First-principles data

1T-titanium(IV) selenide
functional: HSE06+D3(BJ)
density of states within about 0.2 eV of the Fermi energy: 0.080 states/eV per atom

InGeSb (R3m)
functional: DFT-PBEsol
density of states within about 0.2 eV of the Fermi energy: 0.427 states/eV per atom

Y2Pd5Si2 (P4/mmm)
functional: r2SCAN+rVV10
density of states within about 0.2 eV of the Fermi energy: 0.311 states/eV per atom

TiTaRe4 (F-43m), on the lattice of TiTaCr4
functional: LAK
density of states within about 0.2 eV of the Fermi energy: 0.849 states/eV per atom

CrMnAs2 (Pmn21), +1% biaxial strain in the (100) plane, other dimensions held
functional: DFT-PBEsol
density of states within about 0.2 eV of the Fermi energy: 0.500 states/eV per atom
spin polarization near the Fermi level: -35.68 %
maximum local spin moment: 2.154 μ_B
energy relative to the unstrained structure: 3.265 meV/atom
average of the two in-plane principal stresses (tension taken as positive): 3.751 GPa

ZrVSi (P-62m), at the lattice parameters of ZrTiSi
functional: DFT-PBEsol
density of states within about 0.2 eV of the Fermi energy: 1.071 states/eV per atom
spin polarization near the Fermi level: 53.71 %
maximum local spin moment: 0.540 μ_B

Ti3MoSi4 (Pm), under biaxial strain of -4.5% in the (001) plane
functional: LAK
density of states within about 0.2 eV of the Fermi energy: 0.520 states/eV per atom

6R-tantalum(IV) selenide (R3m), under biaxial strain of -1% in the (0001) plane
functional: r2SCAN+rVV10
density of states within about 0.2 eV of the Fermi energy: 0.593 states/eV per atom
energy relative to the unstrained structure: 2.815 meV/atom
average of the two in-plane principal stresses (tension taken as positive): -2.050 GPa